Simulation summary

Crystal	Symmetry	Method	Result
ErCl₃	C2/m, #12	r²SCAN+rVV10 shifted to the HSE06 gap	refractive index at 589 nm normal to the ab plane 1.74; refractive index at 589 nm for light polarized along a 1.77; refractive index at 589 nm for light polarized along b 1.77
C₁₂H₁₉BO₄	P-1, #2	r²SCAN+rVV10 shifted to the HSE06 gap	index of refraction at 31° to the a-axis for a wavelength of 589 nm 1.53; refractive index at 589 nm in a direction 44° from the b axis 1.74; refractive index at 589 nm at 39° to the c axis 1.83
YBiOSe2	P4/nmm	r²SCAN shifted to the HSE06 gap + SOC	index of refraction at 589 nm for light polarized perpendicular to the c-axis 2.52; index of refraction along c at a wavelength of 589 nm 3.37
IrCeH₄	C2/c, #15	r²SCAN shifted to the HSE06 gap	index of refraction at 32° to the a-axis for a wavelength of 589 nm 2.78; refractive index at 589 nm nearly normal to the ac plane 2.81; refractive index at 589 nm at 16° to the c axis 3.08
MnCoO₄	P2/m, #10	r²SCAN+U+rVV10 shifted to the HSE06 gap	refractive index at 589 nm normal to the ab plane 2.42; refractive index at 589 nm for light polarized along a 3.10; refractive index at 589 nm for light polarized along b 3.11
C₁₂H₁₃N₅O₂	P-1, #2	r²SCAN+rVV10 shifted to the HSE06 gap	refractive index at 589 nm at 38° to the c axis 1.51; refractive index at 589 nm in a direction 43° from the b axis 2.18; refractive index at 589 nm in a direction 48° from the b axis 2.24
AgK₂Fr₃Sb₂	R-3m, #166	r²SCAN+rVV10 shifted to the HSE06 gap	index of refraction at 589 nm for light polarized perpendicular to the c-axis 3.56; index of refraction along c at a wavelength of 589 nm 4.17
PbMnP₂O₈	C2/m, #12	r²SCAN+U shifted to the HSE06 gap	index of refraction at 33° to the a-axis for a wavelength of 589 nm 2.06; refractive index at 589 nm for light polarized along b 2.11; refractive index at 589 nm at 29° to the c axis 2.20
GaPd₂Ti₂Sb	I-42d, #122	r²SCAN shifted to the HSE06 gap	index of refraction at 589 nm for light polarized perpendicular to the c-axis 4.96; index of refraction along c at a wavelength of 589 nm 4.99
ZrTl₂F₆	P4₂/mnm, #136	r²SCAN shifted to the HSE06 gap	index of refraction at 589 nm for light polarized perpendicular to the c-axis 1.64; index of refraction along c at a wavelength of 589 nm 1.67
Bi2Fe2Al2O9	Pbam	r²SCAN+U shifted to the HSE06 gap	refractive index at 589 nm for light polarized along a 2.12; refractive index at 589 nm for light polarized along b 2.12; index of refraction along c at a wavelength of 589 nm 2.11
C₁₆H₁₆I₂O₁₄Zn₂	C2, #5	r²SCAN+rVV10 shifted to the HSE06 gap	index of refraction at 15° to the a-axis for a wavelength of 589 nm 1.72; refractive index at 589 nm for light polarized along b 1.80; refractive index at 589 nm at 24° to the c axis 1.88